DFT results

Crystal; Space group; System; Theory; Remark; Result
GeSi3C4; Pmm2; -; PET-MAD-S 1.6 (machine-learned potential); -; lowest zone-center optical phonon frequency (negative if imaginary) 215.6 cm-1
CaSnS3; P4mm; -; GGA-PBEsol; -; electronic density of states near the Fermi level (within about 0.2 eV) 0.164 states/eV per atom
VWC2; P-6m2; -; GGA-PBEsol; -; "electronic density of states near the Fermi level (within about 0.2 eV) 0.524 states/eV per atom; mean Fermi speed 4.631 10⁵ m/s"
Ga4AsSb3; Amm2; -; GGA-PBE; -; longest As–X distance (X = first-shell neighbor) 2.586 angstrom
Zn2SSe; P-4m2; +1% biaxial strain in the (001) plane; PET-OMat-S (machine-learned potential); -; "energy relative to the unstrained structure 1.129 meV/atom; mean biaxial stress (tension positive) 0.824 GPa"
Al4TeSe2S; P3m1; -; MACE-MPA-0+D3(BJ) (machine-learned potential); -; "elastic stiffness coefficient c44 8.04 GPa; Poisson's ratio (Voigt–Reuss–Hill average) 0.285"
CoPt2Ni; I-4m2; -; EAM (force field); -; bulk modulus B0 228 GPa
Fe2PtPd; Pmmm; -; MACE-MPA-0 (machine-learned potential); -; E_form -0.15 eV per atom
W2S3Se; P3m1; uniaxial [11-20] strain of +1%; GGA-PBE; -; reciprocal of the direction-averaged inverse hole effective mass 0.652 m₀
CoAgBi4; P21/c; -; GGA-PBE; -; mean bond length between the Bi site and its 4 nearest neighbours 2.907 angstrom
manganese(II) sulfide; P63/mmc; lattice fixed to that of MnSe; HSEsol; -; net spin moment 0.00 μB/atom
Ge2BiGaTe5; P3m1; uniaxial [1-100] strain of +1%; rev-vdW-DF2; -; uniaxial stress (+ tensile, − compressive) 0.101 GPa
calcium chromate; I41/amd; under biaxial strain of +0.75% in the (001) plane; GGA-PBE; doubtful; reciprocal of the direction-averaged inverse hole effective mass 5.182 m₀
Sc5Al3N8; R-3m; at a pressure of 12 GPa; r²SCAN; -; "a-axis length 3.030 angstrom; cell parameter along the c axis 59.05 angstrom; ρ_calc 4.433 g/cm^3; average nearest-neighbor distance ⟨dNN⟩ 2.118 angstrom; shortest N nearest-neighbour distance 2.068 angstrom; longest N–X distance (X = first-shell neighbor) 2.184 angstrom"
Cd4SnSiO8; I-4; uniaxial [001] strain of +0.75%; GGA-PBEsol; -; average transverse strain -0.294 %
NbWHf2O8; Pm; -; vdW-DF; -; volume per atom 12.6 Å³ per atom